InGaZnO4 (amorphous, low density, 5.53 g/cm³), O atom (bonded to 1 In, 1 Ga and 1 Zn; 2.93 Å from the defect) at an O vacancy holding one H (charge -1; as H on metal; the missing O was bonded to 3 In and 1 Ga; nearest metals Zn at 1.4 Å, In at 1.8 Å, In at 2.3 Å, Ga at 3.0 Å and Ga at 3.5 Å) | r2SCAN meta-GGA (remark: not checked against measurements; a learned potential made the glass; metals trap two of the electrons, and in HSE06 such forms are almost never as stable as charge +1; includes a lasting rearrangement of the glass; without the cell's charged background, about 0.2 eV higher per unit of positive charge; with the core hole its sign may differ) | initial-state contribution to the O 1s binding energy shift from the average over O atoms in the defect-free film -0.68 eV | O 1s binding energy shift in the initial-state approximation, relative to the same atom without the defect -0.25 eV